An O atom (bonded to 1 In and 2 Ga; to 1 In and 1 Ga without the defect; 2.64 Å from the defect) at interstitial H (charge -1; as H on metal; nearest metals Ga at 1.5 Å, Ga at 2.5 Å, Ga at 3.0 Å, Ga at 3.1 Å and Ga at 3.3 Å) in amorphous indium-gallium oxide (1:2 In:Ga) was studied in r2SCAN (remark: not checked against measurements; a learned potential made the glass; usually not the lowest form at this charge; without the cell's charged background, about 0.2 eV higher per unit of positive charge; with the core hole its sign may differ), where its ΔE_B(O 1s, initial state) with respect to the pristine-film O average equals -0.31 eV and its initial-state oxygen 1s core-electron binding energy minus that of the same atom without the defect equals 0.17 eV.